TiN (100), bare, full inhibitor layer of dichlorodimethylsilane (bound by SiMe2Cl2 → SiC2H6Cl* + Cl*), 1.7 molecules per nm² in a 1.78 nm² surface cell by rev-vdW-DF2//r2SCAN+rVV10 (remark: r2SCAN+rVV10 missed its lab check on layers' densities and losses; its electronic state is in doubt) → average reaction energy per molecule -1.41 eV, re-adsorption reaction energy of the least strongly bound molecule -1.39 eV
a-SiO2 (4.1 OH/nm²), full inhibitor layer of 1,2-ethanedithiol (bound by ethanedithiol → C2H5S2* + H*, opening a bond of the surface), 3.4 molecules per nm² in a 1.45 nm² surface cell by ωB97M-V//r2SCAN+rVV10 (remark: r2SCAN+rVV10 missed its lab check on layers' densities and losses; one patch of a glass that a learned potential made; sensitive to the site; the slab has a lower form; this layer may not form) → average reaction energy per molecule -0.40 eV, re-adsorption reaction energy of the least strongly bound molecule -0.33 eV